HSE06 run on Eu2RhSbO7 [Imma, orthorhombic] finished: computed band gap = 0.41 eV
r²SCAN run on La2FeAgC [P4/mmm, tetragonal] finished: computed band gap = 0.00 eV
HSE06 run on Na2IrH5 [Pnma, orthorhombic] finished: computed band gap = 4.09 eV
HSE06 run on Cs2NaMoBr6 [Fm-3m, cubic] finished: computed band gap = 3.10 eV
HSE06 run on Na2CeTeO6 [R-3, rhombohedral] finished: computed band gap = 3.69 eV
r2SCAN+U+rVV10 run on CuRh2F11 [Iba2, orthorhombic] finished: computed band gap = 0.15 eV
HSE06 run on ErTm5N6 [C2/m, monoclinic] (remark: 4f levels left out) finished: computed band gap = 0.99 eV
HSE06 run on Ag2GeTe3 [Cc] finished: computed band gap = 0.49 eV; vs measured: Ag2GeTe3 (phase not stated): band gap = 0.25 eV (thermal gap, transport)
HSE06 run on AgBF4 [Cmcm] finished: computed band gap = 5.32 eV
GW (G0W0@r2SCAN) run on Ga2TeS4 [I4/m, tetragonal] finished: computed band gap = 2.90 eV
HSE06 run on Ca2SeCl2 [R-3m, rhombohedral] finished: computed band gap = 4.34 eV
r²SCAN run on Zr2RhSi [Pmc21, orthorhombic] finished: computed band gap = 0.00 eV